Computed values

At the rev-vdW-DF2//r²SCAN+rVV10 level, the reaction O-H* + Ru(acac)2(CO)2 → O-Ru(acac)(CO)2* + Hacac (Ru(acac)2(CO)2 = bis(acetylacetonato)dicarbonylruthenium) at a full inhibitor layer of (dimethylamino)trimethylsilane (bound by SiMe3(NMe2) + H* → SiC3H9* + C2H7N; 2.8 per nm²) on non-crystalline SiO₂ with 4.1 surface OH groups per square nanometer (1.45 nm² surface unit cell) (remark: not checked against measurements; from a constrained structure, not a true saddle; one patch of a glass that a learned potential made; the slab has a lower form) shows an E_TS relative to the separated reactants of 3.52 eV, an activation barrier from the adsorbed state of 4.26 eV and a transition-state destabilization by the inhibitor (positive if raised), inhibited minus uninhibited surface at their respective best sites of 3.65 eV.
According to r²SCAN+rVV10, the reaction N-[C4H8O]* + Mo(NtBu)2(NMe2)2 → N-Mo(NtBu)2(NMe2)* + [C4H8O]NMe2* (Mo(NtBu)2(NMe2)2 = bis(tert-butylimido)bis(dimethylamido)molybdenum) at a full inhibitor layer of butanal (bound by butanal → C4H8O*; 0.9 per nm²) on amorphous Si₃N₄ surface with 4.3 NH₂ nm⁻² and 4.3 NH nm⁻² (1.16 nm² surface unit cell) (remark: not checked against measurements; from a constrained structure, not a true saddle; its edge-sharing tetrahedra may be unusually reactive; one patch of a glass that a learned potential made; the slab has a lower form) has an E_TS relative to the separated reactants of 4.07 eV.
According to rev-vdW-DF2//r²SCAN+rVV10, the reaction Ru(tmm)(CO)3 → Ru(tmm)(CO)2* + CO* (Ru(tmm)(CO)3 = tricarbonyl(trimethylenemethane)ruthenium) at a full inhibitor layer of isopropanol (bound by iPrOH → C3H7O* + ½ H2; 3.8 per nm²) on clean Ru(0001) surface (1.57 nm² surface unit cell) (remark: not checked against measurements; from a constrained structure, not a true saddle; the inhibitors move aside, over an unknown barrier; the top may be a constrained point on the way into the layer) has an E_TS relative to the separated reactants of 1.08 eV and a transition-state destabilization by the inhibitor (positive if raised), inhibited minus uninhibited surface at their respective best sites of 4.42 eV.
According to r²SCAN on r²SCAN+rVV10 geometries, the reaction Sc-O + H2O → Sc-OH + H-O of one molecule with one Sc-O bond in Sc₂O₃ (amorphous) (one representative bond of length 2.14 Å between the attacked Sc (bound to 6 O) and the departing O (bound to 4 Sc, at 97°, 98° and 118° to the bond)) (remark: barely checked against measurements; a learned potential made the glass; other bonds change too; probably about 0.2 eV too low, to judge by coupled cluster on molecules; the search is unsure in glasses with a metal; the attacked bond doesn't fully break) has a ΔE‡ (relative to the separated gas molecule and glass) of 1.85 eV and a barrier to reaction from the molecule's energetically most favourable state beside the bond of 0.19 eV.
At the rev-vdW-DF2//r²SCAN+rVV10 level, the reaction [C3H7O]* + HfCp(NMe2)3 → NMe2* + [C3H7O]Hf(C5H5)(NMe2)2 (HfCp(NMe2)3 = (cyclopentadienyl)tris(dimethylamido)hafnium) at a full inhibitor layer of isopropanol (bound by iPrOH + OH* → C3H7O* + H2O; 5.0 per nm²) on non-crystalline HfO₂ with 6.7 surface OH groups per square nanometer (1.19 nm² surface unit cell) (remark: not checked against measurements; from a constrained structure, not a true saddle; one patch of a glass that a learned potential made) shows an E_TS relative to the separated reactants of 4.30 eV and an activation barrier from the adsorbed state of 4.99 eV.
At the optB88-vdW//r²SCAN+rVV10 level, the reaction RuCp2 → C10H9Ru* + H* (by C-H scission, with the H going to the surface's N; RuCp2 = bis(cyclopentadienyl)ruthenium) at a full inhibitor layer of bis(dimethylamino)dimethylsilane (bound by SiMe2(NMe2)2 → SiC4H12N* + C2H6N*; 1.1 per nm²) on clean TiN(100) surface (1.78 nm² surface unit cell) (remark: not checked against measurements) shows an E_TS relative to the separated reactants of 0.91 eV, a transition-state destabilization by the inhibitor (positive if raised), inhibited minus uninhibited surface at their respective best sites of 0.60 eV and a reaction energy from the separated reactants to the adsorbed products of 0.57 eV.
At the rev-vdW-DF2//r²SCAN+rVV10 level, the reaction MoO2Cl2 → MoO2Cl* + Cl* at a full inhibitor layer of methanesulfonic acid (bound by MeSO3H → CH3SO3* + ½ H2; 5.9 per nm²), less one molecule per cell, on bare Mo(110) (1.54 nm² cell) (remark: not checked against measurements; its electronic state is in doubt; the inhibitors move aside, over an unknown barrier; the reference layer relaxed to a lower form) shows an E_TS relative to the separated reactants of -0.46 eV and an activation barrier from the adsorbed state of 0.68 eV.
At the HSE06-D3(BJ)//r²SCAN+rVV10 level, the reaction O-[C4H12NSi]* + MoO2Cl2 → O-MoOCl2(O[C4H12NSi])* at a full inhibitor layer of bis(dimethylamino)dimethylsilane (bound by SiMe2(NMe2)2 + H* → SiC4H12N* + C2H7N; 3.1 per nm²) on non-crystalline Ta₂O₅ with 4.7 surface OH groups per square nanometer (1.27 nm² surface unit cell) (remark: not checked against measurements; one patch of a glass that a learned potential made; the slab has a lower form) shows an E_TS relative to the separated reactants of 1.41 eV, an activation barrier from the adsorbed state of 2.33 eV and a reaction energy from the separated reactants to the adsorbed products of -0.15 eV.
According to r²SCAN+rVV10, the reaction [C2F3O2]* + MoO2Cl2 → Cl* + [C2F3O2]MoO2Cl* at a full inhibitor layer of CF3COOH (bound by CF3COOH + OH* → C2O2F3* + H2O; 3.6 per nm²), less one molecule per cell, on non-crystalline Al₂O₃ with 7.2 surface OH groups per square nanometer (1.11 nm² surface unit cell) (remark: not checked against measurements; one patch of a glass that a learned potential made; the slab has a lower form) has an E_TS relative to the separated reactants of 0.46 eV and an activation barrier from the adsorbed state of 1.66 eV.
At the r²SCAN on r²SCAN+rVV10 geometries level, the reaction Si-O + HF → Si-F + H-O of one molecule with one Si-O bond in a-SiO_x with x = 1.75 (simulation cell: Si₄₀O₇₀) (scission of one 1.63 Å bond chosen for its low-energy product, with 4 O around the attacked silicon and 2 Si subtending 139° at the leaving oxygen) (remark: barely checked against measurements; the glass is a bond-switching model; probably about 0.2 eV too low, to judge by coupled cluster on molecules) shows a ΔE‡ (relative to the separated gas molecule and glass) of 0.89 eV and a barrier to reaction from the molecule's energetically most favourable state beside the bond of 1.22 eV.
According to r²SCAN+rVV10, the reaction Si-CH3 + H2 → Si-H + CH4 of one molecule with one Si-CH3 bond in porous organosilicate glass (SiCOH) with two methyl groups to three Si (modelled as Si27C18O45H54) (at one 1.83 Å bond picked as typical, with the attacked Si bonded to 3 O and 1 C, and the leaving C to 3 H and 1 Si at angles of 110°, 110° and 112° to the bond) (remark: barely checked against measurements; the glass is a bond-switching model; other bonds change too; probably about 0.2 eV too low, to judge by coupled cluster on molecules) has a ΔE‡ (relative to the separated gas molecule and glass) of 2.96 eV and a barrier to reaction from the molecule's energetically most favourable state beside the bond of 3.04 eV.
According to rev-vdW-DF2//r²SCAN+rVV10, the reaction N-H* + Hf(NMe2)4 → N-Hf(NMe2)3* + HNMe2 (Hf(NMe2)4 = tetrakis(dimethylamido)hafnium) on a-Si₂N₂O surface with 1.7 NH₂ nm⁻², 3.4 OH nm⁻² and 3.4 NH nm⁻² (1.18 nm² surface unit cell) (remark: r2SCAN+rVV10 missed its lab check on barriers; its edge-sharing tetrahedra may be unusually reactive; one patch of a glass that a learned potential made; the saddle may be that of another motion; the slab has a lower form) has an E_TS relative to the separated reactants of -0.85 eV.
At the r²SCAN+rVV10 level, the reaction [C2H3O2]* + Zr(NMe2)4 → NMe2* + [C2H3O2]Zr(NMe2)3* (Zr(NMe2)4 = tetrakis(dimethylamido)zirconium) at a full inhibitor layer of acetic acid (bound by AcOH → C2H3O2* + ½ H2; 7.4 per nm²) on clean W(110) surface (1.48 nm² surface unit cell) (remark: not checked against measurements; from a constrained structure, not a true saddle) shows an E_TS relative to the separated reactants of 6.48 eV and an activation barrier from the adsorbed state of 7.09 eV.
At the PBE0-D3(BJ) on r²SCAN+rVV10 geometries level, the reaction Mg-O + H2O → Mg-OH + H-O of one molecule with one Mg-O bond in MgAl₂O₄ (amorphous) (at a representative 2.2 Å Mg–O bond, with the attacked Mg coordinated by 5 O, and the leaving O by 2 Al and 2 Mg at 90°, 95° and 106° to that bond) (remark: barely checked against measurements; a learned potential made the glass; other bonds change too; probably about 0.2 eV too low, to judge by coupled cluster on molecules; the search is unsure in glasses with a metal) shows a ΔE‡ (relative to the separated gas molecule and glass) of 1.15 eV and a barrier to reaction from the molecule's energetically most favourable state beside the bond of 0.32 eV.
At the optB88-vdW//r²SCAN+rVV10 level, the reaction HfCl4 → HfCl4* (between the inhibitors) at a full inhibitor layer of bis(dimethylamino)dimethylsilane (bound by SiMe2(NMe2)2 → SiC4H12N* + C2H6N*; 1.3 per nm²) on clean C54-TiSi₂(001) (1.57 nm² surface unit cell) (remark: not checked against measurements; the slab has a lower form; the top may be a constrained point on the way into the layer) shows an E_TS relative to the separated reactants of -0.33 eV and an activation barrier from the adsorbed state of 0.15 eV.
At the optB88-vdW//r²SCAN+rVV10 level, the reaction O-H* + Hf(NMe2)4 → O-Hf(NMe2)3* + HNMe2 (Hf(NMe2)4 = tetrakis(dimethylamido)hafnium) at a full inhibitor layer of ethanol (bound by EtOH + OH* → C2H5O* + H2O; 4.5 per nm²), less one molecule per cell, on hydroxylated monoclinic ZrO2(-111), with 4.5 bridging OH per nm² (1.33 nm² cell) (remark: not checked against measurements) shows an E_TS relative to the separated reactants of -1.07 eV, an activation barrier from the adsorbed state of 0.12 eV, a transition-state destabilization by the inhibitor (positive if raised), inhibited minus uninhibited surface at their respective best sites of 1.15 eV, a reaction energy from the separated reactants to the adsorbed products of -2.14 eV and a ΔE_r for non-interacting reactants going to non-interacting products of -1.37 eV.